ScGaTi2TaSbO12 in Cm
functional: r²SCAN
bulk modulus: 209 GPa